DFT results

Ga1 N1, iron on the gallium site next to fluorine on the nitrogen site, charge +2, spin 5/2, about Cs symmetry, nucleus: Ga with 4 N at 1.93 to 1.97 Å, 3.1 Å from the atom with the most spin, mean of 2 alike by r²SCAN on HSE06 geometries (remark: the isotropic part lacks core polarization; in a test radical the isotropic part was over 25% off the all-electron value) → Fermi contact term for ⁶⁹Ga 4.93 MHz, b(⁶⁹Ga) (axial hf term, A∥ = a + 2b) 1.27 MHz
beta-Ga$_2$O$_3$ [C2/m, #12], fluorine on the oxygen site next to calcium on the gallium site, charge +1, spin 1/2, on the O site with 3 Ga at a mean 1.91 Å and the Ga site with 6 O at a mean 2.00 Å, about C1 symmetry, nucleus: Ga with 6 O at 1.93 to 2.07 Å, 2.07 Å from the atom with the most spin by r²SCAN on HSE06 geometries (remark: the isotropic part lacks core polarization; in a test radical the isotropic part was over 25% off the all-electron value) → Fermi contact term for ⁶⁹Ga -44.2 MHz, b(⁶⁹Ga) (axial hf term, A∥ = a + 2b) -0.58 MHz